We ran r²SCAN+rVV10 on the reaction NH3(g) → NH2* + H* (dissociative adsorption) at neighbouring atoms of two dimers in one row (bare Si and bare Si) on 2×1 reconstruction of the clean Si(001) surface (cell cross-section 2.36 nm² parallel to the surface) and found that its transition-state interatomic distance of the N–Si bond made in the reaction is 1.83 Å, its transition-state interatomic distance of the H–Si bond made in the reaction is 1.79 Å, its d(N–H) at the TS (bond cleaved) is 1.48 Å and its lower bound on the size of the imaginary frequency along the reaction coordinate at the TS is 1268 cm^-1. We ran r²SCAN+rVV10 on the reaction Mo(NMe2)4 → MoC8H24N4* (in which the surface's N-Si bond parts; Mo(NMe2)4 = tetrakis(dimethylamido)molybdenum) on amorphous Si3N4 with 4.3 NH2 and 4.3 NH per 100 Å² of surface (cell footprint 1.16 nm²) (remark: a structure isn't fully relaxed; one patch of a glass that a learned potential made; the slab has a lower form) and found that its d_TS(N–Si) of the bond formed in the reaction is 2.46 Å, its d_TS(N–Si) of the bond cleaved in the reaction is 2.25 Å and its lower bound for the imaginary normal-mode frequency of the first-order saddle point is 202 cm^-1.